MACE-MPA-0 (machine-learned potential) run on AlGaInAs₃ (space group P3m1, trigonal), neutral As(In) center, 24-atom supercell, referenced to the pure elements finished: formation energy = 1.21 eV
r2SCAN run on MoWN₂ (space group P6̄m2, hexagonal), neutral W(Mo) center, 36-atom supercell, referenced to the pure elements finished: formation energy = 0.59 eV